DFT results

[r²SCAN+rVV10 with HSE06 band edges] MgTiO3(01-12) [R-3]/Si3N4(10-10) [P31c] heterostructure: valence band lineup (film measured from the substrate) = -2.19 eV, conduction band lineup (film measured from the substrate) = -3.07 eV
[r²SCAN+rVV10 with HSE06 band edges] MoTe2(0001) [P63/mmc]/KN3(100) [I4/mcm] heterostructure: valence band lineup (film measured from the substrate) = 1.19 eV, conduction band lineup (film measured from the substrate) = -3.12 eV
[r²SCAN+rVV10 with HSE06 band edges] InSe(0001) [P63/mmc]/MgGeAs2(110) [I-42d] heterostructure: valence band lineup (film measured from the substrate) = -0.361 eV, conduction band lineup (film measured from the substrate) = -0.752 eV
[r²SCAN+rVV10 with HSE06 band edges] AgCu2PS4(110) [Pmn21]/As2Te3(001) [C2/m] heterostructure, fit 3: valence band lineup (film measured from the substrate) = -0.482 eV, conduction band lineup (film measured from the substrate) = 1.35 eV
[r²SCAN+rVV10 with HSE06 band edges] Sc2O3(100) [Ia-3]/HfO2(001) [Pbca] heterostructure: valence band lineup (film measured from the substrate) = 0.587 eV, conduction band lineup (film measured from the substrate) = 0.263 eV
[r²SCAN+rVV10 with HSE06 band edges] Pm-3m BaZrO3(110) on I-42d CuInSe2(110): valence band lineup (film measured from the substrate) = -2.55 eV, conduction band lineup (film measured from the substrate) = 1.39 eV
[r²SCAN+rVV10 with HSE06 band edges] GaAs(110) [F-43m]/BaTiO3(010) [Amm2] heterostructure, fit 3: valence band lineup (film measured from the substrate) = 2.26 eV, conduction band lineup (film measured from the substrate) = 0.0497 eV
[r²SCAN+rVV10 with HSE06 band edges] LaN(100) [Fm-3m]/SrO(100) [Fm-3m] heterostructure: valence band lineup (film measured from the substrate) = 2.76 eV, conduction band lineup (film measured from the substrate) = -1.37 eV